Formula, Space group, System, Functional, Remark, γ_surf [J/m2]
K4OBr2, I4/mmm, "(100) surface, 5.1 Å film", r2SCAN+D4, -, 0.22
CoSi2TaZr(100), "I-4m2, no. 119", 3.8 Å thick film, PBEsol, -, 2.01
AgLaNiSi2(100), "P4/nmm, no. 129", 4.2 Å thick film, WC, doubtful: it includes the strain energy of another functional's geometry, 1.56
Ga2In4Sr3(010), "C2/m, no. 12", 9.7 Å thick film, r2SCAN+SOC, doubtful: it includes the strain energy of another functional's geometry, 0.75
CaSc2Zn9, C2/m, "(100) surface, 4.3 Å film", HSE06, doubtful: it includes the strain energy of another functional's geometry, 1.19
C4HfNbTa2(11-20), "R3m, no. 160", 4.8 Å thick film, PET-OMAD-S (machine-learned potential), -, 3.67
potassium lanthanum sulfide(11-20), "R-3m, no. 166", 12.7 Å thick film, mBEEF, doubtful: it includes the strain energy of another functional's geometry, 0.66
BaN3Cl, P21/m, "(010) surface, 8.9 Å film", PET-MAD-S 1.6 (machine-learned potential), -, 0.37
As2CaSrZn(110), "Cmc21, no. 36", 8.2 Å thick film, vdW-DF3-opt2, doubtful: it includes the strain energy of another functional's geometry, 1.04
CdFrI3(001), "C2/m, no. 12", 6.1 Å thick film, r2SCAN+D3(BJ)-ATM, -, 0.10
Y2SnTe4, C2/m, "(001) surface, 13.5 Å film", HSE06, doubtful: it includes the strain energy of another functional's geometry, 0.86
Co4Ge4Sn2Y(001), "I-42m, no. 121", 12.5 Å thick film, HSE06, doubtful: it includes the strain energy of another functional's geometry, 1.46
PuRu(110), "Pm-3m, no. 221", 9.4 Å thick film, PBEsol, doubtful, 1.34
As2STi5(100), "Pbam, no. 55", 10.2 Å thick film, PET-MAD-S 1.6 (machine-learned potential), -, 2.07
Ba5GaZn4(110), "P4/mmm, no. 123", 11.3 Å thick film, HISS, doubtful: it includes the strain energy of another functional's geometry, 0.42
Al4Ir5W(110), "P4/mmm, no. 123", 6.2 Å thick film, rev-vdW-DF2, doubtful: it includes the strain energy of another functional's geometry, 2.58